{"compound": "hexagonal RhZn2Al6", "space_group": "P-62m, hexagonal", "method": "DFT-LDA", "remark": "doubtful: it includes the strain energy of another functional's geometry", "formation energy [eV per atom]": -0.24}
{"compound": "Zr2Ti2CrN5", "space_group": "I4/mmm", "method": "r2SCAN+rVV10", "remark": "doubtful: it includes the strain energy of another functional's geometry", "formation energy [eV per atom]": -1.73}
{"compound": "A15 Mo3Pt", "space_group": "Pm-3n", "method": "DFT (PBEsol)", "formation energy [eV per atom]": -0.13}
{"compound": "monoclinic ordered Hf0.25Zr0.5Ti0.25SO", "space_group": "C2, monoclinic", "method": "rMS-RPBEl", "formation energy [eV per atom]": -2.08}
{"compound": "orthorhombic AlGeTe3", "space_group": "Cmc21, orthorhombic", "system": "sheet, 1-layer", "method": "MACE-MPA-0 (machine-learned potential)", "remark": "doubtful: it includes the strain energy of another functional's geometry", "formation energy [eV per atom]": -0.22}
{"compound": "orthorhombic Ba2HgAsP", "space_group": "Cmc21, orthorhombic", "method": "HSE06 hybrid DFT", "formation energy [eV per atom]": -1.00}
{"compound": "monoclinic Au4Ag7Sb", "space_group": "C2/m, monoclinic", "method": "r2SCAN+D3(BJ)", "formation energy [eV per atom]": -0.03}
{"compound": "monoclinic ordered Pb2SnS1.5Se1.5", "space_group": "Cm, monoclinic", "method": "r2SCAN meta-GGA", "formation energy [eV per atom]": -0.59}